We ran r²SCAN on a Zn atom (with a share of the trapped electrons; neighbours O at 1.98, 2.06 and 2.13 Å; nearest metal Ga at 2.44 Å; 1.72 Å from the defect) at an O vacancy holding one H (charge -1; as H on metal; the missing O was bonded to 2 Ga and 2 Zn; nearest metals Ga at 1.6 Å, Zn at 1.7 Å, Zn at 2.0 Å, Ga at 2.5 Å and Zn at 3.4 Å) in amorphous InGaZnO4 (cooled at 3 K/ps) (remark: not checked against measurements; a learned potential made the glass; it may ionize in a larger cell; metals trap two of the electrons, and in HSE06 such forms are almost never as stable as charge +1; without the cell's charged background, about 0.2 eV higher per unit of positive charge; with the core hole its sign may differ) and found that its initial-state zinc 1s core-electron binding energy minus its mean value in the film without defects is 0.56 eV and its defect-induced initial-state shift in the Zn 1s binding energy of the same atom is 0.29 eV.
When AlP (F-43m) with 6.25% of the Al atoms replaced by Sn (1.5×10²¹ cm⁻³) (periodic array of neutral dopants, at the undoped r2SCAN lattice) is calculated with r²SCAN (remark: not checked against measurements), the mean lattice strain Δa/a on cell relaxation is 0.351 %, the lattice strain Δa/a$_0$ normalised by the number of dopant atoms per unit volume is 2.31 Å^3 and the computed energy gap change attributable purely to doping-induced lattice strain is 0.019 eV.
We ran LAK with a full core hole on r²SCAN geometries on an O atom (of a hydroxyl; neighbours Zn at 2.07 Å (which has 4 O), In at 2.22 Å (6 O), In at 2.35 Å (6 O); H at 0.974 Å; 0.97 Å from the defect) at interstitial H (charge +1; as a hydroxyl; nearest metals Zn at 2.4 Å, In at 2.5 Å, Zn at 2.5 Å, In at 2.6 Å and Zn at 3.0 Å) in amorphous oxide of In and Zn in the atomic ratio 1:3 (remark: such values missed their lab check; a learned potential made the glass) and found that its chemical shift of the O K absorption edge onset vs. the same atom with the defect absent is 2.13 eV and its ΔE$_{centroid}$ (O K-edge XAS, relative to the same atom without the defect) is 0.84 eV.
When an antimony substitutional on cadmium (SbCd) in zinc-blende cadmium telluride (F-43m) (net spin 1 μB at charge +2 and 0 μB at charge +1) is calculated with r²SCAN (remark: one charge would lose its carrier to a band; from an extrapolated curve; such barriers missed their lab check, and real ones can be far lower), the classical electron capture barrier at charge +2 from the configuration coordinate diagram is 1.17 eV.